Calculated properties

monoclinic CaAgAuGeS2Se2 in C2, monoclinic; PBEsol+D3 (remark: doubtful: it includes the strain energy of another functional's geometry); ΔH_mix relative to CaAu2GeS2Se2 (C2) and CaAg2GeS2Se2 (C2) 8.661 meV atom⁻¹